{"compound": "monoclinic Lu2Ti2O7", "space_group": "C2/m", "system": "+3% uniaxial strain parallel to [001]", "method": "r2SCAN", "remark": "without LO-TO splitting", "top optical phonon [cm⁻¹]": 846}
{"compound": "monoclinic BaN2", "space_group": "C2/c", "method": "PET-MAD-S 1.6 (machine-learned potential)", "energy of formation [eV per atom]": -0.7, "lab value": "formation enthalpy -172 kJ/mol"}